Simulation summary

| Compound | Symmetry | Functional | c44 [GPa] | Poisson's ratio from the Hill-averaged bulk and shear moduli | Polycrystalline longitudinal sound velocity [km/s] | Aggregate shear-wave velocity VS [km/s] | Elastic Debye temperature θD [K] |
|---|---|---|---|---|---|---|---|
| Cu6S5Se | R3m | PET-OMAD-S (machine-learned potential) | 15.56 | 0.413 | 4.751 | 1.831 | 239.1 |